Relaxed structures from a DFT study of a free-standing (001) film of 6 cation layers cut from tetragonal (P42/nmc) ZrO2; indexed on a 3.6 × 3.6 × 5.2 Å cell, 2×1 cell, bare

They can include metastable forms, forms that only their symmetry keeps from distorting, and reference structures, such as a clean host or a free molecule. Many lattices were held, and may come from another functional. Learned potentials proposed many of the starting structures, and made any amorphous part.

A film (48 O and 24 Zr atoms), relaxed in r2SCAN+rVV10:
72
Lattice="10.1675 0 0 0 5.0837 0 0 0 29.6" pbc="T T F"
O 1.434 0.298 7.022
O 6.51 0.29 7.012
O 4.001 3.014 7.238
O 9.09 3.015 7.225
Zr 0.174 1.542 7.929
Zr 5.256 1.534 7.927
Zr 2.679 4.212 8.145
Zr 7.763 4.21 8.13
O 1.413 2.789 8.79
O 6.504 2.778 8.773
O 3.796 0.661 9.081
O 8.878 0.657 9.064
O 6.318 0.344 9.639
O 1.236 0.354 9.649
O 3.612 3.343 9.992
O 8.701 3.337 9.976
Zr 2.369 1.805 10.569
Zr 7.451 1.802 10.554
Zr 4.901 4.588 10.902
Zr 9.985 4.581 10.892
O 6.16 3.063 11.446
O 1.091 3.073 11.462
O 8.919 1.047 11.847
O 3.831 1.053 11.87
O 1.31 0.661 12.286
O 6.393 0.657 12.262
O 4.039 3.731 12.72
O 9.119 3.721 12.692
Zr 0.217 2.18 13.235
Zr 5.3 2.17 13.233
Zr 2.751 4.994 13.619
Zr 7.838 4.993 13.59
O 6.586 3.445 14.117
O 1.484 3.46 14.152
O 3.826 1.456 14.592
O 8.908 1.452 14.55
O 6.341 1.036 14.913
O 1.264 1.049 14.951
O 3.604 4.131 15.424
O 8.703 4.134 15.387
Zr 2.348 2.576 15.931
Zr 7.454 2.565 15.89
Zr 4.891 0.326 16.297
Zr 9.983 0.311 16.295
O 6.172 3.868 16.813
O 1.105 3.874 16.86
O 8.936 1.852 17.201
O 3.822 1.875 17.284
O 6.4 1.434 17.54
O 1.324 1.462 17.643
O 9.105 4.494 18.078
O 4.057 4.585 18.148
Zr 0.219 2.987 18.599
Zr 5.323 2.964 18.567
Zr 7.726 0.599 18.94
Zr 2.772 0.779 19.034
O 6.58 4.125 19.558
O 1.331 4.482 19.593
O 8.903 2.085 19.796
O 3.815 2.417 19.952
O 6.299 1.671 20.177
O 1.27 2.026 20.332
O 8.547 4.839 20.89
O 3.636 5.06 20.914
Zr 7.595 3.066 21.267
Zr 2.258 3.643 21.384
Zr 10.047 0.935 21.46
Zr 4.715 1.609 21.659
O 9.015 2.242 22.437
O 1.022 4.73 22.423
O 6.05 2.871 22.466
O 3.216 2.408 22.588
